Computed values

With ωB97M-V//ωB97X-D3(BJ), we obtain for gaseous Mo(CO)2⁺ (sextet, cation of: dicarbonylmolybdenum) an electronic energy of the quartet relative to the sextet of 0.16 eV. With ωB97M-V//ωB97X-D3(BJ), we obtain for gaseous Mo(C2H4)⁺ (sextet, cation of: (ethylene)molybdenum) an electronic energy of the quartet relative to the sextet of 0.53 eV. With r²SCAN-D4//ωB97X-D3(BJ), we obtain for gaseous CoS2 (name: cobalt disulfide) (remark: the quartet is spin-contaminated, so the true gap may differ much; a ground state's spin is unsure) an electronic energy of the quartet relative to the sextet of -0.08 eV.